1. amorphous In-Ga-Zn oxide (In:Ga:Zn = 2:3:1), O atom (neighbours In at 2.08 Å (which has 5 O), In at 2.08 Å (6 O), Zn at 2.15 Å (5 O), In at 2.50 Å (5 O); 3.76 Å from the defect) at an O vacancy (charge 0; the missing O was bonded to 3 In and 1 Ga; nearest metals In at 1.7 Å, In at 2.3 Å, Ga at 2.5 Å, Ga at 2.8 Å and In at 2.8 Å): LAK on r2SCAN geometries (remark: such values missed their lab check; a learned potential made the glass) quadrupole coupling C_Q of ¹⁷O 3.06 MHz, field-gradient asymmetry η 0.73
2. β-Si₃N₄(0001) with NH₂ and NH coverages of 6.0 and 6.0 nm⁻², band of the antisymmetric N-H stretch of NH2 bonded to Hf (one mode per cell) at the reacting site before the step N-Hf(NH2)(NMe2)2* + NH3 → N-Hf(NH2)2(NMe2)* + HNMe2 (earlier: Hf(NMe2)4 binds at N-H and loses NMe2 as HNMe2, then NH3 replaces the grafted group's NMe2 with NH2, releasing HNMe2), cell covering 1.5 square nanometres: rev-vdW-DF2 (remark: not checked against measurements) infrared intensity (per cell, field normal to the surface) 0.5 km/mol
3. H-decorated B_Si near the (001) Si–HfO₂ interface, 3.1 Å below the upper HfO₂/Si(001) interface (interface 1), in the Si: r²SCAN (remark: one site in one model; the passivant doesn't stay bonded at the defect; its depth differs with its charge; this method missed its lab check) O-H bond length (charge state 0) 0.978 Å, harmonic O-H stretch wavenumber (charge state 0) 3476 cm-1, anharmonic O-H stretch wavenumber (charge state 0) 3213 cm-1, harmonic O-D stretch wavenumber (charge state 0) 2531 cm-1, anharmonic O-D stretch wavenumber (charge state 0) 2392 cm-1
4. an intermediate of the gas-phase ligand exchange ZrF4 + TiCl4 → ZrClF3 + TiCl3F, singlet, with both the old and the new bonds: ωB97X-D3(BJ) Ti-F distance (bond that the reaction forms) 2.05 Å, Ti-F Mayer bond order (bond that the reaction forms) 0.40